First-principles data

- potassium calcium bromide (K2CaBr4), film, in (100) orientation,, about 12 Å thick (on the ordered crystal's own axes), with I for the outermost Br: HISS+SOC ionization energy 6.7 eV